Computed values

Ti<sub>2</sub>Ir<sub>3</sub>Ru<sub>3</sub> in No. 164 by SCAN -> electronic DOS in a window of about ±0.4 eV centered on the Fermi energy 0.949 states/eV per atom
NbNi2Si3 in R3m by GGA-PBEsol -> E<sub>form</sub> -0.4 eV/atom
Zr<sub>2</sub>I<sub>4</sub>BrCl in No. 6, at a pressure of 1.5 GPa by LDA -> electronic DOS in a window of about ±0.2 eV centered on the Fermi energy 0.436 states/eV per atom
W<sub>2</sub>CrSe<sub>4</sub>Te<sub>2</sub> in No. 156 by LDA (remark: doubtful: it includes the strain energy of another functional's geometry) -> E<sub>form</sub> -0.3 eV/atom
Cd<sub>5</sub>Mg<sub>2</sub>Se<sub>7</sub> in No. 160 by PET-MAD-S 1.6 (machine-learned potential) -> E<sub>form</sub> -1.0 eV/atom
Ag<sub>9</sub>Zn in No. 47 by r²SCAN -> average volume per atom 17 A^3/atom
stannite Cu<sub>2</sub>ZnSiTe<sub>4</sub>, (001) biaxial strain, ε = +1.6% by HSE06 -> computed band gap E<sub>g</sub> 1.1 eV [experimental value: unstrained Cu2ZnSiTe4 (tetragonal, I-42m): band gap 1.47 eV]
Ti<sub>3</sub>TaSe<sub>8</sub> in No. 164 by HSE06 (remark: doubtful: it includes the strain energy of another functional's geometry) -> E<sub>form</sub> -1.2 eV/atom
chalcopyrite CuAlTe<sub>2</sub>, +1.6% strain along [100], no Poisson relaxation by GGA-PBEsol -> harmonic mean of the directional hole effective masses 0.235 m_0, elastic strain energy 1.598 meV atom⁻¹, σ (uniaxial, tension positive) 1.242 GPa
SO2 in Aea2, at 3 GPa by HSE12s -> electron band mass 1.80 m_0
Tl<sub>2</sub>Te in No. 164, (0001) biaxial strain, ε = +3% by GGA-PBEsol (remark: doubtful: it relaxed to a cell whose proportions differ from the given one's by over 8%) -> elastic strain energy 6.049 meV atom⁻¹, avg. in-plane stress (+ = tension) 0.969 GPa
PbTiO3 in P21/m by HSE06 -> computed band gap E<sub>g</sub> 4.1 eV
Rb<sub>2</sub>SiF<sub>6</sub> in No. 225, in the unit cell of Cs<sub>2</sub>SiF<sub>6</sub> by PBE0@PBE -> computed band gap E<sub>g</sub> 9.6 eV
PdTe in No. 186 by GGA-PBEsol -> electronic DOS in a window of about ±0.2 eV centered on the Fermi energy 0.819 states/eV per atom, ΔE (vs. P63/mmc phase) 276.1 meV atom⁻¹
Ba<sub>2</sub>CoPO<sub>6</sub> in No. 225, (111)-layered antiferromagnetic order by GGA-PBEsol -> average volume per atom 11 A^3/atom
PbF<sub>4</sub> in No. 15 by r²SCAN -> electron band mass 0.47 m_0